CuPaCl6 (R-3, rhombohedral)
functional: DFT-PBEsol
electronic permittivity: 5.67
lowest optical vibration at Γ: 64 cm⁻¹
highest vibration at Γ, with the longitudinal shift: 333 cm⁻¹
frequency of Cu in step with its own copies: 78 cm⁻¹